We ran ωB97X-D3(BJ) on the gas-phase formation of RuF4I and SiH2FI from RuF5 and SiH2I2 via ligand exchange and found that its distance between the Ru and F atoms of the reacting bond in the first reactant is 1.83 Å, its Ru-F Mayer BO (reacting bond, reactant 1) is 0.89, its q_Hirshfeld(Ru) in the first reactant is 1.02 e, its length of the reacting Si–I bond in the second reactant is 2.41 Å, its Mayer bond order of the second reactant's reacting silicon–iodine bond is 1.18 and its q(Si) (Hirshfeld, second reactant) is 0.24 e.
When the RuF5 + CH3 → RuF4 + CH3F TS (abstraction, gas phase) (quintet path) is calculated with ωB97X-D3(BJ), the r_Ru–F (breaking bond) is 1.96 Å, the bond order (Mayer) of the Ru–F bond undergoing cleavage is 0.54, the d(C–F) of the forming bond is 1.94 Å and the Mayer bond order of the forming C-F bond is 0.30.
When the initial complex formed between Ru(NH2)F4 and NH3 in the gas phase before protolytic cleavage to Ru(NH2)2F3 and HF (doublet) is calculated with ωB97X-D3(BJ), the distance between the Ru and F atoms whose bond is broken in the reaction is 1.84 Å, the bond order (Mayer) of the Ru–F bond broken on going from reactants to products is 0.82, the distance between the H and N atoms whose bond is broken in the reaction is 1.02 Å, the bond order (Mayer) of the H–N bond broken on going from reactants to products is 0.97, the d(Ru–N) for the bond formed by the reaction is 2.18 Å and the Mayer bond order of the Ru–N bond formed in the reaction is 0.46.